Formula & Space group & Case & Theory & Result \\
\hline
VKN$_2$ & Fd$\bar{3}$m & - & DFT (r2SCAN) & V/N 17.3 Å³/atom \\
RbLiWO4 & P31c & - & WC & calculated energy band gap 4.80 eV \\
Ga$_2$SSe$_2$ & C2/m & on the lattice of Sc2SSe2 & AM05 & CBM effective mass 0.41 mₑ \\
CoW$_2$Ta$_2$ & I4/mmm & on the lattice of Ta2W2Ru & DFT (r2SCAN) & polycrystalline transverse sound velocity 2.481 km/s; Debye temperature derived from elastic moduli 326.3 K \\